crystal & symmetry & system & method & calculated band gap [eV] \\
\hline
SrIrNiSb2 & P4/nmm & (100) surface, 11.4 Å film & DFT-HSE06 & 0.00 \\
Pt$_3$Pd$_2$Zn$_4$ (0001) surface & P-3m1 & 8.0 Å thin film & HISS & 0.00 \\
CdZnGe$_2$As$_4$ & I-4 & - & vdW-DF3-opt2 & 0.00 \\
SrRuIrGa$_2$ (100) surface & I-4m2 & 10.6 Å thin film & DFT-r2SCAN & 0.00 \\
Rb2LiTiCl6 & P-3m1 & (10-10) surface, 12.1 Å film & SOGGA & 0.00 \\
CdAlSbSe (11-20) surface & R3m & 15.2 Å thin film & DFT-PBEsol & 0.96 \\
Mg3Sc4Ru & P4/mmm & (110) surface, 6.8 Å film & DFT-HSE06 & 0.00 \\
Mg5In2Sn2 & C2/m & (001) surface, 6.2 Å film & DFT-HSE06 & 0.00 \\
TeSeO$_4$ & Ima2 & - & DD-r2SCANH & 5.00 \\
LiBaP (11-20) surface & P-6m2 & 17.5 Å thin film & HISS & 1.37 \\
La$_2$LuScO$_6$ (11-20) surface & P-6m2 & 5.6 Å thin film & DFT-HSE06 & 3.82 \\
Zr$_5$AgIn$_4$ (110) surface & P4/mmm & 8.8 Å thin film & DFT-PBEsol & 0.00 \\
Sc$_6$TeO$_{12}$ (10-11) surface & R-3 & 11.8 Å thin film & DFT-HSE06 & 4.73 \\
Ta$_2$TiFe$_3$As$_3$ & Amm2 & - & PBEsol+DMFT & 0.00 \\
Mo$_2$Co$_3$Si$_4$ (010) surface & Imm2 & 17.3 Å thin film & DFT-r2SCAN & 0.00 \\
MgSc6Sn & P-6m2 & - & DFT-r2SCAN & 0.00 \\